Task: estimate the MACE-MPA-0 (machine-learned potential) result for Co5PtCu6 (P-62m).
Answer: E_f 0.1 eV per atom

Task: estimate the LDA result for In2SnBr2I2 (C2/m) (remark: doubtful: it includes the strain energy of another functional's geometry).
Answer: E_f -0.8 eV per atom